dipotassium diselenide (K2Se2) [#189] was studied in r2SCAN+rVV10, where its calculated least direct gap equals 1.54 eV.
BiCdZnO2(PO4) [#62] was studied in DFT (r2SCAN), where its calculated least direct gap equals 3.32 eV.
diantimony tritelluride (Sb2Te3) [#62] was studied in HSE06+D3, where its calculated least direct gap equals 0.91 eV, its calculated band gap with spin-orbit coupling equals 0.53 eV, its density equals 6.81 g/cm³ and its energy above competing phases equals 34 meV/atom. In the lab, Sb2Te3 (R-3m) shows a density of 6.5 g/cm³ (300 K). In the lab, Sb2Te3 (phase not stated) shows a band gap of 0.3 eV (thermal gap, slowly crystallized samples; zero gap also reported).
Within hybrid DFT (HSE06), Sr4Al6WO16 [#217] is found to have a calculated least direct gap of 5.22 eV.
Ag4CrF7 [#4] was studied in hybrid DFT (HSE06), where its calculated least direct gap equals 2.75 eV.
Within DFT (r2SCAN), GeTa2O6 [#2] is found to have a calculated least direct gap of 2.68 eV.
Cs3Mg2ZnAs3 [#12] was studied in hybrid DFT (HSE06), where its calculated least direct gap equals 1.52 eV and its calculated band gap with spin-orbit coupling equals 1.37 eV.
Within hybrid DFT (HSE06), InV3O9 [#15] is found to have a calculated least direct gap of 4.24 eV.
Within hybrid DFT (HSE06), LiSr4B3N6 [#229] is found to have a calculated least direct gap of 4.16 eV.
Within hybrid DFT (HSE06), TlAgUS3 [#63] is found to have a calculated least direct gap of 1.98 eV.
Within hybrid DFT (HSE06), Li2Ba2AsP [Pmmn] is found to have a calculated least direct gap of 1.61 eV, a calculated band gap with spin-orbit coupling of 1.54 eV, a density of 4.16 g/cm³ and an energy above competing phases of 2 meV/atom.
Within DFT (r2SCAN), UB6O12 [#148] is found to have a calculated least direct gap of 2.19 eV.